Relaxed structures from a DFT study of Al(CH3)3 adsorbed on Al-terminated Al3Ta(110) precovered with 17.2 Al per nm²

They can include metastable forms and reference structures, such as a clean host or a free molecule. Learned potentials proposed many of the starting structures, and made any amorphous part.

A slab (Al91C3H9Ta18), relaxed in rev-vdW-DF2 with the first 48 atoms held:
121
Lattice="10.8783 0 0 -2.7196 12.8247 0 0 0 27.5" pbc="T T F"
Al 1.36 2.138 6
Al 4.079 2.138 6
Al 6.799 2.138 6
Al 9.518 2.138 6
Al -1.36 6.412 6
Al 1.36 6.412 6
Al 4.079 6.412 6
Al 6.799 6.412 6
Al -1.36 10.687 6
Al 1.36 10.687 6
Al 4.079 10.687 6
Al 6.799 10.687 6
Al 0 0 7.36
Ta 2.72 0 7.36
Al 5.439 0 7.36
Ta 8.159 0 7.36
Ta 0 4.275 7.36
Al 2.72 4.275 7.36
Ta 5.439 4.275 7.36
Al 8.159 4.275 7.36
Al 0 8.55 7.36
Ta 2.72 8.55 7.36
Al 5.439 8.55 7.36
Ta 8.159 8.55 7.36
Al 1.36 2.138 8.72
Al 4.079 2.138 8.72
Al 6.799 2.138 8.72
Al 9.518 2.138 8.72
Al -1.36 6.412 8.72
Al 1.36 6.412 8.72
Al 4.079 6.412 8.72
Al 6.799 6.412 8.72
Al -1.36 10.687 8.72
Al 1.36 10.687 8.72
Al 4.079 10.687 8.72
Al 6.799 10.687 8.72
Ta 0 0 10.079
Al 2.72 0 10.079
Ta 5.439 0 10.079
Al 8.159 0 10.079
Al 0 4.275 10.079
Ta 2.72 4.275 10.079
Al 5.439 4.275 10.079
Ta 8.159 4.275 10.079
Ta 0 8.55 10.079
Al 2.72 8.55 10.079
Ta 5.439 8.55 10.079
Al 8.159 8.55 10.079
Al 1.359 2.136 11.438
Al 4.08 2.137 11.438
Al 6.798 2.136 11.438
Al 9.519 2.136 11.44
Al -1.36 6.412 11.44
Al 1.36 6.412 11.441
Al 4.079 6.411 11.44
Al 6.8 6.411 11.441
Al -1.361 10.687 11.441
Al 1.36 10.687 11.44
Al 4.079 10.688 11.437
Al 6.8 10.687 11.436
Ta 2.719 -0.001 12.731
Ta 0 4.273 12.734
Ta 5.439 4.272 12.732
Ta 2.721 8.547 12.74
Ta 8.158 8.547 12.74
Ta 5.439 12.821 12.735
Al 2.719 4.264 12.941
Al 8.159 4.264 12.94
Al 0 8.546 12.946
Al 5.439 8.544 12.93
Al -2.718 12.823 12.947
Al 2.718 12.822 12.947
Al 1.358 2.129 14.166
Al 4.08 2.128 14.168
Al 6.799 2.127 14.167
Al 9.519 2.128 14.171
Al 1.359 6.401 14.172
Al 4.078 6.395 14.169
Al 6.802 6.395 14.172
Al 9.519 6.401 14.168
Al -1.361 10.686 14.173
Al 1.361 10.686 14.17
Al 4.081 10.682 14.163
Al 6.798 10.682 14.159
Al 0 12.811 15.549
Al 5.441 4.248 15.552
Al -0.002 4.258 15.557
Al 2.711 8.524 15.565
Al 8.167 8.524 15.565
Al 5.44 12.797 15.554
Al 5.44 8.466 15.815
Al 2.717 4.244 15.868
Al 8.161 4.238 15.871
Al -0.001 8.511 15.88
Al 2.724 12.779 15.906
Al 8.154 12.782 15.906
Al 1.357 2.11 16.99
Al 4.083 2.108 16.991
Al 6.799 2.106 16.994
Al 9.519 2.108 16.995
Al 1.362 6.379 16.998
Al 4.077 6.365 16.995
Al 6.802 6.364 16.995
Al 9.515 6.378 16.996
Al 4.072 10.616 16.969
Al 6.807 10.617 16.97
Al -1.35 10.662 16.986
Al 1.35 10.66 16.986
H 3.651 8.411 19.302
H 7.247 8.438 19.293
Al 5.433 10.362 19.592
H 9.028 0.006 19.656
H 4.528 12.82 19.666
C 3.772 9.307 19.933
C 7.111 9.33 19.926
H 2.841 9.891 19.877
H 8.033 9.929 19.875
C 5.423 12.296 20.039
H 3.869 8.944 20.975
H 7.016 8.962 20.967
H 5.429 12.415 21.138

A slab (Al91C3H9Ta18), relaxed in rev-vdW-DF2 with the first 48 atoms held:
121
Lattice="10.8783 0 0 -2.7196 12.8247 0 0 0 27.5" pbc="T T F"
Al 1.36 2.138 6
Al 4.079 2.138 6
Al 6.799 2.138 6
Al 9.518 2.138 6
Al -1.36 6.412 6
Al 1.36 6.412 6
Al 4.079 6.412 6
Al 6.799 6.412 6
Al -1.36 10.687 6
Al 1.36 10.687 6
Al 4.079 10.687 6
Al 6.799 10.687 6
Al 0 0 7.36
Ta 2.72 0 7.36
Al 5.439 0 7.36
Ta 8.159 0 7.36
Ta 0 4.275 7.36
Al 2.72 4.275 7.36
Ta 5.439 4.275 7.36
Al 8.159 4.275 7.36
Al 0 8.55 7.36
Ta 2.72 8.55 7.36
Al 5.439 8.55 7.36
Ta 8.159 8.55 7.36
Al 1.36 2.138 8.72
Al 4.079 2.138 8.72
Al 6.799 2.138 8.72
Al 9.518 2.138 8.72
Al -1.36 6.412 8.72
Al 1.36 6.412 8.72
Al 4.079 6.412 8.72
Al 6.799 6.412 8.72
Al -1.36 10.687 8.72
Al 1.36 10.687 8.72
Al 4.079 10.687 8.72
Al 6.799 10.687 8.72
Ta 0 0 10.079
Al 2.72 0 10.079
Ta 5.439 0 10.079
Al 8.159 0 10.079
Al 0 4.275 10.079
Ta 2.72 4.275 10.079
Al 5.439 4.275 10.079
Ta 8.159 4.275 10.079
Ta 0 8.55 10.079
Al 2.72 8.55 10.079
Ta 5.439 8.55 10.079
Al 8.159 8.55 10.079
Al 1.359 2.136 11.438
Al 4.08 2.136 11.44
Al 6.799 2.136 11.438
Al 9.519 2.137 11.438
Al -1.36 6.411 11.44
Al 1.36 6.411 11.441
Al 4.079 6.412 11.44
Al 6.799 6.412 11.441
Al -1.36 10.688 11.437
Al 1.361 10.687 11.436
Al 4.079 10.687 11.441
Al 6.799 10.687 11.44
Ta 8.159 -0.001 12.731
Ta 0 4.272 12.732
Ta 5.439 4.273 12.734
Ta 2.719 8.547 12.74
Ta 8.16 8.547 12.74
Ta 0 12.821 12.734
Al 2.72 4.265 12.94
Al 8.158 4.264 12.94
Al 0 8.544 12.93
Al 5.439 8.546 12.946
Al 2.721 12.823 12.947
Al 8.157 12.822 12.947
Al 1.36 2.127 14.167
Al 4.08 2.128 14.171
Al 6.797 2.129 14.166
Al 9.52 2.128 14.168
Al 1.363 6.395 14.172
Al 4.08 6.401 14.168
Al 6.798 6.401 14.172
Al 9.517 6.395 14.169
Al -1.358 10.682 14.163
Al 1.359 10.682 14.159
Al 4.078 10.686 14.173
Al 6.8 10.686 14.17
Al 5.44 12.811 15.549
Al 0.002 4.249 15.552
Al 5.438 4.258 15.557
Al 2.728 8.524 15.565
Al 8.151 8.524 15.566
Al 0.001 12.797 15.554
Al 0.001 8.466 15.815
Al 2.722 4.238 15.871
Al 8.157 4.244 15.867
Al 5.439 8.512 15.88
Al 2.716 12.782 15.906
Al 8.164 12.779 15.905
Al 1.36 2.106 16.994
Al 4.081 2.108 16.995
Al 6.796 2.11 16.99
Al 9.523 2.108 16.991
Al 1.363 6.364 16.995
Al 4.076 6.378 16.996
Al 6.802 6.379 16.998
Al 9.517 6.365 16.994
Al -1.366 10.617 16.97
Al 1.368 10.617 16.97
Al 4.09 10.662 16.986
Al 6.79 10.661 16.986
H -1.766 8.395 19.302
H 1.83 8.451 19.295
Al -0.003 10.361 19.593
H 3.578 0.009 19.659
H -0.922 12.814 19.667
C -1.655 9.292 19.932
C 1.683 9.342 19.928
H 2.6 9.95 19.88
H 8.287 9.868 19.872
C -0.025 12.294 20.041
H -1.559 8.931 20.975
H 1.589 8.973 20.968
H -0.022 12.412 21.14

A slab (Al91C3H9Ta18), relaxed in rev-vdW-DF2 with the first 48 atoms held:
121
Lattice="10.8783 0 0 -2.7196 12.8247 0 0 0 27.5" pbc="T T F"
Al 1.36 2.138 6
Al 4.079 2.138 6
Al 6.799 2.138 6
Al 9.518 2.138 6
Al -1.36 6.412 6
Al 1.36 6.412 6
Al 4.079 6.412 6
Al 6.799 6.412 6
Al -1.36 10.687 6
Al 1.36 10.687 6
Al 4.079 10.687 6
Al 6.799 10.687 6
Al 0 0 7.36
Ta 2.72 0 7.36
Al 5.439 0 7.36
Ta 8.159 0 7.36
Ta 0 4.275 7.36
Al 2.72 4.275 7.36
Ta 5.439 4.275 7.36
Al 8.159 4.275 7.36
Al 0 8.55 7.36
Ta 2.72 8.55 7.36
Al 5.439 8.55 7.36
Ta 8.159 8.55 7.36
Al 1.36 2.138 8.72
Al 4.079 2.138 8.72
Al 6.799 2.138 8.72
Al 9.518 2.138 8.72
Al -1.36 6.412 8.72
Al 1.36 6.412 8.72
Al 4.079 6.412 8.72
Al 6.799 6.412 8.72
Al -1.36 10.687 8.72
Al 1.36 10.687 8.72
Al 4.079 10.687 8.72
Al 6.799 10.687 8.72
Ta 0 0 10.079
Al 2.72 0 10.079
Ta 5.439 0 10.079
Al 8.159 0 10.079
Al 0 4.275 10.079
Ta 2.72 4.275 10.079
Al 5.439 4.275 10.079
Ta 8.159 4.275 10.079
Ta 0 8.55 10.079
Al 2.72 8.55 10.079
Ta 5.439 8.55 10.079
Al 8.159 8.55 10.079
Al 1.36 2.138 11.438
Al 4.079 2.139 11.44
Al 6.8 2.139 11.438
Al 9.518 2.138 11.438
Al -1.36 6.413 11.44
Al 1.36 6.413 11.441
Al 4.079 6.412 11.436
Al 6.8 6.412 11.437
Al -1.36 10.688 11.441
Al 1.36 10.688 11.44
Al 4.079 10.689 11.441
Al 6.799 10.689 11.44
Ta 2.72 0.002 12.734
Ta 8.159 0.003 12.732
Ta 0 4.276 12.731
Ta 5.439 4.279 12.734
Ta 2.721 8.553 12.74
Ta 8.158 8.553 12.74
Al 0.001 0.011 12.941
Al 5.438 0.011 12.94
Al 2.718 4.277 12.947
Al 8.16 4.277 12.947
Al 0 8.553 12.946
Al 5.439 8.555 12.93
Al 1.361 2.146 14.166
Al 4.079 2.147 14.171
Al 6.798 2.148 14.167
Al 9.517 2.147 14.168
Al -1.361 6.414 14.17
Al 1.361 6.414 14.173
Al 4.08 6.417 14.159
Al 6.797 6.417 14.163
Al -1.359 10.699 14.172
Al 1.359 10.699 14.168
Al 4.076 10.705 14.172
Al 6.801 10.705 14.169
Al -0.001 4.288 15.549
Al 2.721 0.016 15.557
Al 8.156 0.026 15.552
Al 5.438 4.303 15.554
Al 2.712 8.575 15.565
Al 8.167 8.575 15.566
Al 5.439 8.634 15.815
Al 0.002 0.031 15.868
Al 5.437 0.037 15.871
Al 2.724 4.317 15.904
Al 8.154 4.322 15.907
Al 0.001 8.588 15.88
Al 1.363 2.165 16.99
Al 4.078 2.167 16.996
Al 6.799 2.169 16.994
Al 9.515 2.167 16.991
Al -1.35 6.44 16.985
Al 1.351 6.438 16.986
Al 4.072 6.482 16.969
Al 6.806 6.484 16.971
Al -1.362 10.72 16.998
Al 1.363 10.722 16.996
Al 4.076 10.736 16.994
Al 6.801 10.735 16.995
H 3.654 8.687 19.295
H 7.251 8.662 19.299
Al 5.437 6.737 19.592
H 4.529 4.281 19.665
H 6.309 4.268 19.661
H 2.844 7.207 19.869
H 8.035 7.171 19.883
C 3.774 7.792 19.927
C 7.113 7.77 19.933
C 5.424 4.804 20.041
H 7.016 8.138 20.973
H 3.869 8.155 20.968
H 5.425 4.686 21.14

A slab (Al91C3H9Ta18), relaxed in rev-vdW-DF2 with the first 48 atoms held:
121
Lattice="10.8783 0 0 -2.7196 12.8247 0 0 0 27.5" pbc="T T F"
Al 1.36 2.138 6
Al 4.079 2.138 6
Al 6.799 2.138 6
Al 9.518 2.138 6
Al -1.36 6.412 6
Al 1.36 6.412 6
Al 4.079 6.412 6
Al 6.799 6.412 6
Al -1.36 10.687 6
Al 1.36 10.687 6
Al 4.079 10.687 6
Al 6.799 10.687 6
Al 0 0 7.36
Ta 2.72 0 7.36
Al 5.439 0 7.36
Ta 8.159 0 7.36
Ta 0 4.275 7.36
Al 2.72 4.275 7.36
Ta 5.439 4.275 7.36
Al 8.159 4.275 7.36
Al 0 8.55 7.36
Ta 2.72 8.55 7.36
Al 5.439 8.55 7.36
Ta 8.159 8.55 7.36
Al 1.36 2.138 8.72
Al 4.079 2.138 8.72
Al 6.799 2.138 8.72
Al 9.518 2.138 8.72
Al -1.36 6.412 8.72
Al 1.36 6.412 8.72
Al 4.079 6.412 8.72
Al 6.799 6.412 8.72
Al -1.36 10.687 8.72
Al 1.36 10.687 8.72
Al 4.079 10.687 8.72
Al 6.799 10.687 8.72
Ta 0 0 10.079
Al 2.72 0 10.079
Ta 5.439 0 10.079
Al 8.159 0 10.079
Al 0 4.275 10.079
Ta 2.72 4.275 10.079
Al 5.439 4.275 10.079
Ta 8.159 4.275 10.079
Ta 0 8.55 10.079
Al 2.72 8.55 10.079
Ta 5.439 8.55 10.079
Al 8.159 8.55 10.079
Al 1.36 2.138 11.44
Al 4.079 2.139 11.441
Al 6.799 2.139 11.439
Al 9.518 2.138 11.441
Al -1.359 6.413 11.438
Al 1.359 6.413 11.44
Al 4.08 6.414 11.438
Al 6.799 6.413 11.438
Al -1.359 10.687 11.441
Al 1.359 10.687 11.437
Al 4.08 10.687 11.437
Al 6.799 10.688 11.441
Ta 2.721 0.003 12.74
Ta 8.157 0.003 12.74
Ta 0 4.277 12.734
Ta 5.439 4.278 12.732
Ta 2.719 8.554 12.735
Ta 8.159 8.55 12.73
Al 0 0.003 12.946
Al 5.439 0.005 12.93
Al 2.719 4.285 12.941
Al 8.159 4.286 12.94
Al -0.002 8.551 12.948
Al 5.441 8.553 12.946
Al 1.359 2.148 14.168
Al 9.519 2.149 14.172
Al 4.076 2.154 14.173
Al 6.8 2.155 14.167
Al -1.358 6.421 14.166
Al 1.359 6.422 14.171
Al 4.079 6.422 14.167
Al 6.798 6.422 14.168
Al -1.358 10.688 14.172
Al 1.361 10.691 14.16
Al 4.077 10.693 14.162
Al 6.798 10.689 14.17
Al 8.16 8.563 15.548
Al 2.709 0.026 15.566
Al 8.165 0.025 15.565
Al 0.002 4.292 15.557
Al 5.438 4.301 15.552
Al 2.717 8.578 15.554
Al 5.437 0.084 15.814
Al -0.003 0.039 15.879
Al 2.718 4.311 15.872
Al 8.161 4.307 15.867
Al 0.005 8.597 15.912
Al 5.435 8.593 15.9
Al 1.362 2.171 16.996
Al 4.077 2.185 16.996
Al 6.801 2.186 16.992
Al 9.515 2.172 16.999
Al -1.357 6.44 16.989
Al 1.359 6.442 16.994
Al 4.079 6.444 16.995
Al 6.795 6.442 16.991
Al -1.373 10.715 16.985
Al 6.805 10.713 16.986
Al 1.351 10.761 16.975
Al 4.085 10.755 16.965
H 7.065 0.287 19.329
H 0.782 12.803 19.306
H 2.053 8.494 19.636
Al 2.748 11.018 19.593
H 3.827 8.629 19.687
H 5.298 11.693 19.837
H 0.123 11.252 19.893
C 0.996 11.921 19.933
C 4.323 12.193 19.938
C 2.889 9.089 20.039
H 1.077 12.293 20.973
H 4.229 12.518 20.992
H 2.866 8.969 21.138

A slab (Al91C3H9Ta18), relaxed in rev-vdW-DF2 with the first 48 atoms held:
121
Lattice="10.8783 0 0 -2.7196 12.8247 0 0 0 27.5" pbc="T T F"
Al 1.36 2.138 6
Al 4.079 2.138 6
Al 6.799 2.138 6
Al 9.518 2.138 6
Al -1.36 6.412 6
Al 1.36 6.412 6
Al 4.079 6.412 6
Al 6.799 6.412 6
Al -1.36 10.687 6
Al 1.36 10.687 6
Al 4.079 10.687 6
Al 6.799 10.687 6
Al 0 0 7.36
Ta 2.72 0 7.36
Al 5.439 0 7.36
Ta 8.159 0 7.36
Ta 0 4.275 7.36
Al 2.72 4.275 7.36
Ta 5.439 4.275 7.36
Al 8.159 4.275 7.36
Al 0 8.55 7.36
Ta 2.72 8.55 7.36
Al 5.439 8.55 7.36
Ta 8.159 8.55 7.36
Al 1.36 2.138 8.72
Al 4.079 2.138 8.72
Al 6.799 2.138 8.72
Al 9.518 2.138 8.72
Al -1.36 6.412 8.72
Al 1.36 6.412 8.72
Al 4.079 6.412 8.72
Al 6.799 6.412 8.72
Al -1.36 10.687 8.72
Al 1.36 10.687 8.72
Al 4.079 10.687 8.72
Al 6.799 10.687 8.72
Ta 0 0 10.079
Al 2.72 0 10.079
Ta 5.439 0 10.079
Al 8.159 0 10.079
Al 0 4.275 10.079
Ta 2.72 4.275 10.079
Al 5.439 4.275 10.079
Ta 8.159 4.275 10.079
Ta 0 8.55 10.079
Al 2.72 8.55 10.079
Ta 5.439 8.55 10.079
Al 8.159 8.55 10.079
Al 1.359 2.136 11.438
Al 4.08 2.136 11.44
Al 6.798 2.136 11.438
Al 9.519 2.136 11.438
Al -1.36 6.411 11.44
Al 1.36 6.411 11.441
Al 4.079 6.412 11.44
Al 6.799 6.412 11.441
Al -1.361 10.688 11.437
Al 1.361 10.687 11.436
Al 4.079 10.687 11.441
Al 6.799 10.687 11.44
Ta 8.158 -0.001 12.73
Ta 0 4.272 12.732
Ta 5.439 4.273 12.734
Ta 2.718 8.547 12.74
Ta 8.16 8.547 12.74
Ta 0 12.821 12.734
Al 2.72 4.264 12.94
Al 8.158 4.264 12.941
Al 0 8.544 12.93
Al 5.439 8.546 12.946
Al 2.721 12.823 12.947
Al 8.157 12.822 12.947
Al 1.36 2.127 14.167
Al 4.08 2.128 14.171
Al 6.797 2.129 14.166
Al 9.519 2.128 14.168
Al 1.363 6.395 14.172
Al 4.08 6.401 14.168
Al 6.798 6.401 14.172
Al 9.517 6.395 14.169
Al -1.358 10.682 14.163
Al 1.358 10.682 14.16
Al 4.077 10.686 14.173
Al 6.8 10.686 14.17
Al 5.439 12.811 15.548
Al 0.002 4.248 15.552
Al 5.437 4.258 15.557
Al 2.728 8.524 15.565
Al 8.15 8.524 15.566
Al 0 12.796 15.554
Al 0.001 8.465 15.814
Al 2.722 4.237 15.871
Al 8.156 4.244 15.868
Al 5.439 8.511 15.88
Al 2.715 12.78 15.906
Al 8.163 12.779 15.905
Al 1.359 2.105 16.994
Al 4.08 2.107 16.995
Al 6.795 2.109 16.99
Al 9.522 2.108 16.991
Al 1.363 6.363 16.994
Al 4.076 6.377 16.996
Al 6.801 6.379 16.999
Al 9.516 6.365 16.995
Al -1.367 10.616 16.969
Al 1.367 10.615 16.971
Al 4.089 10.66 16.986
Al 6.789 10.66 16.985
H 1.781 8.412 19.299
H 9.064 8.432 19.299
Al -0.007 10.361 19.593
H 1.839 0.007 19.657
H 0.899 12.816 19.666
C -1.679 9.323 19.934
C 1.659 9.31 19.927
H 2.589 9.896 19.869
H 8.276 9.92 19.884
C 0.003 12.294 20.04
H -1.584 8.953 20.974
H 1.562 8.951 20.97
H -0.001 12.414 21.139
